crystal; space group; system; method; remark; mh* (harmonic average over directions) [mₑ]
C4H5N3O5; P-1, #2; biaxially strained by -3.6% in the (001) plane, cell otherwise fixed; rVV10; doubtful; 3.735